Calculated properties

a-InGaZnO4 cooled at a rate of 3 × 10¹² K/s, O atom (of those within 4 Å) whose 1s level changes most at interstitial H (charge -1); LAK on r2SCAN geometries (remark: such values missed their lab check; a learned potential made the glass; most sites include a lasting rearrangement of the glass; most sites probably have a lower form); ¹⁷O NMR quadrupolar coupling magnitude abs(C_Q), averaged over 28 sites: 3.61 MHz; lower end of the range of ¹⁷O C_Q magnitudes across 28 sites: 1.86 MHz; largest absolute ¹⁷O NQCC (C_Q) of 28 oxygen sites: 5.55 MHz; ¹⁷O C_Q magnitude std. dev. (1σ, 28 sites): 1.03 MHz; mean abs(C_Q) of ¹⁷O bonded to 2 Ga and 1 Zn (3 sites): 4.07 MHz; size of the quadrupole coupling C_Q of ¹⁷O (mean over the 5 sites where it's bonded to 2 In, 1 Ga and 1 Zn): 3.17 MHz
low-cristobalite SiO2(101) (single-silanol coverage: 4.9 nm⁻²), band of the bend of OH bonded to Si (one mode per cell) at the reacting site after the step O-H* + GaMe3 → O-GaMe2* + CH4, A_cell = 1.6 nm²; rev-vdW-DF2 (remark: not checked against measurements; the product may have lower forms); absolute IR intensity A per cell (E-field perpendicular to the surface): 37 km/mol